Task: estimate the r²SCAN+U result for F9SnTl3V2 [P-3m1].
Answer: electron band mass 0.96 mₑ

Task: estimate the r²SCAN result for Ca2Ga2In [C2/m].
Answer: number of electrons in occupied 4p states per Ga atom 2.8 and centroid of the occupied Ga 4p PDOS (EF = 0) -2.03 eV